We ran RPBE//r²SCAN+rVV10 on the etch reaction CdF2(s) + 2 Hhfac(g) → Cd(hfac)2(g) + 2 HF(g) of periodic bulk crystal of CdF₂ (Fm-3m) (remark: only r2SCAN+rVV10 has a lab check's verdict) and found that its overall reaction energy, normalised to the number of atoms removed is 0.88 eV. We ran rev-vdW-DF2//r²SCAN+rVV10 on the reaction Y* + 3 F* + H(Me2amd)(g) → Y vacancy + YF2(Me2amd)(g) + HF(g) (Me2amd = N,N'-dimethylacetamidinate) at a top Y atom (originally bonded to 8 F) on YF₃(010) facet (1.66 nm² supercell) (remark: r2SCAN+rVV10 missed its lab check on which materials etch) and found that its overall reaction energy, normalised to the number of atoms removed is 5.61 eV. We ran r²SCAN+rVV10 on the etch reaction InF3(s) + 2 PMe3(g) → InF3(PMe3)2(g) of bulk InF3 (R-3c) and found that its overall reaction energy, normalised to the number of atoms removed is 0.81 eV. When the reaction Al* + 3 F* + HBr(g) → Al vacancy + AlF2Br(g) + HF(g) at a top Al atom (originally bonded to 5 F) on α-AlF3(01-12) at its fivefold site (1.92 nm² cell) is calculated with ωB97M-V//r²SCAN+rVV10 (remark: r2SCAN+rVV10 missed its lab check on which materials etch), the overall reaction energy, normalised to the number of atoms removed is 5.68 eV. When the reaction Hf* + 4 Hhfac(g) → Hf vacancy holding 4 H + Hf(hfac)4(g) at a top Hf atom (originally bonded to 5 O) on bare amorphous HfO2 (1.19 nm² cell) is calculated with ωB97M-V//r²SCAN+rVV10 (remark: r2SCAN+rVV10 missed its lab check on which materials etch; one patch of a glass that a learned potential made), the overall reaction energy, normalised to the number of atoms removed is -4.69 eV. When the reaction Hf* + 4 F* + 4 Sn(acac)2(g) → Hf vacancy + Hf(acac)4(g) + 4 SnF(acac)(g) at a top Hf atom (originally bonded to 6 F) on HfF₄(100) facet (1.52 nm² supercell) is calculated with r²SCAN+rVV10 (remark: this method missed its lab check on which materials etch), the overall reaction energy, normalised to the number of atoms removed is 2.69 eV. We ran ωB97M-V//r²SCAN+rVV10 on the reaction Zn* + 2 F* + 2 SiH4(g) → Zn vacancy + ZnH2(g) + 2 SiH3F(g) at a top Zn atom (originally bonded to 5 F) on ZnF₂(110) facet (1.65 nm² supercell) (remark: r2SCAN+rVV10 missed its lab check on which materials etch) and found that its overall reaction energy, normalised to the number of atoms removed is 2.50 eV. We ran RPBE//r²SCAN+rVV10 on the etch reaction MgCl2(s) + C2H6(g) → MgCl(C2H5)(g) + HCl(g) of periodic bulk crystal of MgCl₂ (R-3m) (remark: only r2SCAN+rVV10 has a lab check's verdict) and found that its overall reaction energy, normalised to the number of atoms removed is 3.78 eV. We ran rev-vdW-DF2//r²SCAN+rVV10 on the reaction Sr* + 2 F* + SiH4(g) → Sr vacancy + SrHF(g) + SiH3F(g) at a top Sr atom (originally bonded to 7 F) on SrF₂(111) facet (1.29 nm² supercell) (remark: r2SCAN+rVV10 missed its lab check on which materials etch) and found that its overall reaction energy, normalised to the number of atoms removed is 7.33 eV. When the etch reaction MgO(s) + 2 Hacac(g) → Mg(acac)2(g) + H2O(g) of periodic bulk crystal of MgO (Fm-3m) is calculated with r²SCAN+rVV10, the overall reaction energy, normalised to the number of atoms removed is 0.34 eV. We ran ωB97M-V//r²SCAN+rVV10 on the etch reaction MgF2(s) + 2 HNMe2(g) → Mg(NMe2)2(g) + 2 HF(g) of periodic bulk crystal of MgF₂ (P42/mnm) (remark: only r2SCAN+rVV10 has a lab check's verdict) and found that its overall reaction energy, normalised to the number of atoms removed is 7.06 eV. We ran r²SCAN+rVV10 on the reaction Hf* + 4 F* + HCl(g) → Hf vacancy + HfF3Cl(g) + HF(g) at a top Hf atom (originally bonded to 6 F) on HfF₄(100) facet (1.52 nm² supercell) (remark: this method missed its lab check on which materials etch) and found that its overall reaction energy, normalised to the number of atoms removed is 3.83 eV. When the reaction Zr* + 4 F* + HNMe2(g) → Zr vacancy + ZrF3(NMe2)(g) + HF(g) at a top Zr atom (originally bonded to 6 F) on β-ZrF4(-111) (1.80 nm² cell) is calculated with r²SCAN+rVV10 (remark: this method missed its lab check on which materials etch), the overall reaction energy, normalised to the number of atoms removed is 3.87 eV. We ran ωB97M-V//r²SCAN+rVV10 on the reaction Ga* + 3 F* + 2 SiH4(g) → Ga vacancy + GaH2F(g) + 2 SiH3F(g) at a top Ga atom (originally bonded to 3 F and 2 O) on fluorinated β-Ga₂O₃(010) with 11.6 F/nm² (1.37 nm² supercell) (remark: r2SCAN+rVV10 missed its lab check on which materials etch; the surface is metastable, as it has a lower form) and found that its overall reaction energy, normalised to the number of atoms removed is 3.55 eV. We ran r²SCAN+rVV10 on the etch reaction Mo(s) + 3 CO(g) → Mo(CO)3(g) of bulk Mo (Im-3m) and found that its overall reaction energy, normalised to the number of atoms removed is 0.22 eV. We ran RPBE//r²SCAN+rVV10 on the reaction Zn* + 2 Cl* + 2 CO(g) → Zn vacancy + ZnCl2(CO)2(g) at a top Zn atom (originally bonded to 4 Cl) on exposed (100) plane of delta-phase ZnCl₂ (1.82 nm² supercell) (remark: not checked against measurements) and found that its overall reaction energy, normalised to the number of atoms removed is 1.15 eV. When the reaction Hf* + 4 F* + 2 Si(CH3)3(OCH3)(g) → Hf vacancy + HfF2(OCH3)2(g) + 2 SiF(CH3)3(g) at a top Hf atom (originally bonded to already come out onto the surface, 6.3 Å from its site, and has 6 F) on surface-fluorinated monoclinic HfO₂(1̄11) (F coverage: 18.3 atoms/nm²) (rebuilt surface, 1.31 nm² simulation cell) is calculated with rev-vdW-DF2//r²SCAN+rVV10 (remark: r2SCAN+rVV10 missed its lab check on which materials etch; the surface has many rebuilt forms, and lower ones may exist; the surface is metastable, as it has a lower form), the overall reaction energy, normalised to the number of atoms removed is 1.99 eV. When the reaction Li* + F* + CO(g) → Li vacancy + LiF(CO)(g) at a top Li atom (originally bonded to 5 F) on LiF(100) facet (1.18 nm² supercell) is calculated with ωB97M-V//r²SCAN+rVV10 (remark: not checked against measurements), the overall reaction energy, normalised to the number of atoms removed is 3.80 eV. We ran ωB97M-V//r²SCAN+rVV10 on the reaction Zn* + 2 F* + 2 PEt3(g) → Zn vacancy + ZnF2(PEt3)2(g) at a top Zn atom (originally bonded to 4 F and 1 O) on fluorinated wurtzite ZnO(10-10), with 11.9 F per nm² (1.34 nm² cell) (remark: not checked against measurements; the surface is metastable, as it has a lower form) and found that its overall reaction energy, normalised to the number of atoms removed is 0.53 eV. We ran HSE06-D3(BJ)//r²SCAN+rVV10 on the reaction Cu* + I* + pyridine(g) → Cu vacancy + CuI(py)(g) (py = pyridine) at a top Cu atom (originally bonded to 3 I) on CuI(110) facet (1.52 nm² supercell) (remark: not checked against measurements; includes a rearrangement of the surface; the vacancy's form may be peculiar to r2SCAN+rVV10) and found that its overall reaction energy, normalised to the number of atoms removed is 2.58 eV. When the reaction Ca* + 2 H(Me2amd)(g) → Ca vacancy holding 2 H + Ca(Me2amd)2(g) (Me2amd = N,N'-dimethylacetamidinate) at a top Ca atom (originally bonded to 5 O) on clean CaO(100) (1.37 nm² supercell) is calculated with HSE06-D3(BJ)//r²SCAN+rVV10 (remark: r2SCAN+rVV10 missed its lab check on which materials etch), the overall reaction energy, normalised to the number of atoms removed is 1.46 eV. When the reaction Al* + 3 F* + HCl(g) → Al vacancy + AlF2Cl(g) + HF(g) at a top Al atom (originally bonded to 3 O and 3 F) on fluorine-passivated α-Al₂O₃(0001) with 15.3 fluorine atoms per nm² (1.37 nm² supercell) is calculated with ωB97M-V//r²SCAN+rVV10 (remark: r2SCAN+rVV10 missed its lab check on which materials etch), the overall reaction energy, normalised to the number of atoms removed is 4.88 eV. When the reaction La* + 3 F* + 2 PMe3(g) → La vacancy + LaF3(PMe3)2(g) at a top La atom (originally bonded to 9 F) on LaF₃(0001) facet (1.33 nm² supercell) is calculated with r²SCAN+rVV10 (remark: not checked against measurements), the overall reaction energy, normalised to the number of atoms removed is 4.68 eV. We ran ωB97M-V//r²SCAN+rVV10 on the reaction In* + 3 F* + 2 H2(g) → In vacancy + InH2F(g) + 2 HF(g) at a top In atom (originally bonded to 3 O and 3 F) on fluorinated bixbyite In2O3(111), with 3.4 F per nm² (1.78 nm² cell) (remark: r2SCAN+rVV10 missed its lab check on which materials etch) and found that its overall reaction energy, normalised to the number of atoms removed is 7.03 eV.